Calculated properties

Formula, Case, Functional, Remark, "Core-level F 1s binding energy (from the vacuum level of the adsorbate-free surface, calibrated to one measured line) [eV]"
fluorinated monoclinic HfO2(-111) with a surface F density of 18.3 × 10¹⁴ cm⁻², "surface F atom (bonded to Hf, and to Ti of the adsorbate; level with the adsorbate-free surface's top heavy atom; one of 2 alike) beside intact adsorbed TiCl4, coverage 0.76 per nm²", HSE06 ΔSCF on r2SCAN+rVV10 geometries, "its lab check passed, but had no case like this; the surface is metastable, as it has a lower form; partly dissociated, with a bond stretched by over 18%; a bond of the surface opens", 692.04
fluorinated wurtzite ZnO(10-10) with 11.9 F per nm², "surface F atom (bonded to Si of the adsorbate; 0.1 Å above the adsorbate-free surface's top heavy atom) beside reacted SiH2I2 (split into FH2ISi (with F from the slab, with no bond to the surface) and I (on Zn)), coverage 0.75 per nm²", HSE06 ΔSCF on r2SCAN+rVV10 geometries, "its lab check passed, but had no case like this; the surface is metastable, as it has a lower form; other products may be lower", 692.67